Calculated properties

r²SCAN gives an H interstitial defect near the Al2O3–Al0.25Ga0.75N(0001) interface (amorphous Al2O3 side of interface 1, 1.2 Å in, Al0.25Ga0.75N Ga face (0001), bonds to 1 O when q = +1, to 1 Al when q = -1) (remark: one site in one model; its depth differs with its charge; the same calculation in HSE06 missed its lab check) an Et − Ev (+1/-1), Al0.25Ga0.75N of 2.75 eV.